[r2SCAN+rVV10] Nb3PoAt7 (P3m1): nearest neighbours (Nb–Po) = 2.80 Å, nearest neighbours (Nb–At) = 2.84 Å